First-principles data

compound & symmetry & system & theory & remark & result \\
\hline
titanium cobalt germanide TiCo6Ge6 & P6/mmm & - & DFT-r2SCAN & - & formation energy -0.14 eV/atom \\
strontium titanium bismuth oxide SrTi2Bi2O & P4/mmm & - & r2SCAN+rVV10 & - & volume 22.8 Å³/atom \\
Cu2MoO5 & C2/m & - & DFT-HSE06 & - & net magnetic moment 0.00 μB/atom \\
B6CaO18SnSr6 & R-3 & point defect Cu_i & the study of a defect (r2SCAN, against HSE06's band edges) & - & defect's formation energy in mid-gap, under the growth that favours it 2.63 eV; mid-gap cost of interstitial Cu from its element 2.63 eV \\
2H beta-CCuNS & - & point defect Sn_S & the study of a defect (r2SCAN, against HSE06's band edges) & - & defect's formation energy in mid-gap, under the growth that favours it 3.45 eV \\
cerium iron boride CeFeB4 & Pbam & (211) slab & DFT-r2SCAN & on (211), N next to Ce, H to B and Ce & barrier to splitting adsorbed NH3 in r2SCAN 0.61 eV; energy of NH3's fragments side by side in r2SCAN -1.54 eV; transition-state energy for splitting NH3 in r2SCAN -0.244 eV \\
lead tantalum oxide Pb2Ta2O7 & Cmc21 & - & DFT-HSE06 & - & volume 14.2 Å³/atom \\
barium vanadium oxide BaV2O6 & C222 & - & r2SCAN+rVV10 & - & shear modulus 26 GPa; Young's modulus 67 GPa \\